First-principles data

Calculations on Co6MoTi in P-6m2 (-1% biaxial strain parallel to (0001)) with r²SCAN yield a volume of 11.0 Å³ per atom.
With SevenNet-0 (machine-learned potential), we obtain for ordered Ge0.5Sn0.5Pb3C3 in R3m a volume of 20.2 Å³ per atom.